Calculated properties

Q: What does PBEsol give for palladium selenide (Pd<sub>7</sub>Se<sub>2</sub>) (space group P2<sub>1</sub>/c, #14) ((010) in-plane biaxial strain of -3.6%)?
A: The density of states within about 0.4 eV of the Fermi level is 0.574 states/eV per atom, the energy relative to the unstrained cell is 20.27 meV/atom and the mean in-plane stress, positive in tension is -5.882 GPa.